Calculations on Li3AuO3 in P42/mnm with HSEsol yield a magnetization M of 0.00 μB/atom.
Calculations on MnAgLiBr<sub>4</sub> in P2/m with r2SCAN+U+rVV10 yield a magnetization M of 0.00 μB/atom.
With HSE, we obtain for CuRb<sub>2</sub>CsO<sub>2</sub> in I4/mmm a magnetization M of 0.00 μB/atom.
With r²SCAN, we obtain for Pt<sub>2</sub>MgAgO<sub>6</sub> in Cmmm a magnetization M of 0.00 μB/atom.
Calculations on LiEuAs in Pnma with r2SCAN+rVV10 yield a magnetization M of 2.33 μB/atom.
Calculations on CoMgF<sub>5</sub> in C2/c with r2SCAN+U yield a magnetization M of 0.00 μB/atom.
Calculations on antifluorite Rb<sub>2</sub>O in Fm-3m with GGA-PBE yield a magnetization M of 0.00 μB/atom.
With GGA-PBE, we obtain for BaF<sub>2</sub> in P-62m a magnetization M of 0.00 μB/atom.